DFT results

Task: estimate the r2SCAN+D3(BJ) result for C3H6N8 (P-1) (under 0.5 GPa).
Answer: computed Eg 4.3 eV

Task: estimate the r²SCAN result for CoIrCuZn (F-43m).
Answer: magnetic moment 0.6 μ_B/atom

Q: What does PET-OMAD-S (machine-learned potential) give for CuAl4Sb4Te (Cm)?
A: The heat of formation is -0.1 eV per atom.

Q: What does HSEsol give for Ru2Al3 (I4/mmm)?
A: The computed Eg is 0.0 eV.

Q: What does SCAN give for AsTe (Fm-3m) (+1.2% shear, axes [001] and [110]) (remark: doubtful: the k-mesh, or the interpolation on it, may be too coarse)?
A: The ΔE vs. the undeformed cell is 0.012 meV per atom and the shear stress is 0.092 GPa.

Task: estimate the SCAN+rVV10 result for La2ScAlO6 (C2/m).
Answer: computed direct band gap 4.601 eV

Q: What does optB88-vdW give for high quartz (SiO2) (+1.6% axial strain in the [0001] direction)?
A: The computed Eg is 6.2 eV.
When unstrained SiO2 (quartz, P3121) is measured, the band gap is 9.0 eV (approximate).

Task: estimate the WC result for In3Ga3P5As (P3m1).
Answer: directional harmonic mean hole mass ⟨1/mh*⟩⁻¹ 0.127 m_e

Task: estimate the PET-OMat-S (machine-learned potential) result for SrPd2AsP3 (Imm2) (-1.6% biaxial strain in the (010) plane).
Answer: average volume per atom 20 A^3/atom

Task: estimate the MACE-MPA-0 (machine-learned potential) result for CoTl2 (Fddd).
Answer: heat of formation 0.4 eV per atom

Task: estimate the PET-MAD-S 1.6 (machine-learned potential) result for V2Pd3 (I4/mmm).
Answer: lowest zone-centre optic mode frequency (negative when imaginary) 89.68 cm⁻¹

Task: estimate the MACE-MPA-0+D3(BJ) (machine-learned potential) result for LuInCl6 (C2/c).
Answer: heat of formation -1.9 eV per atom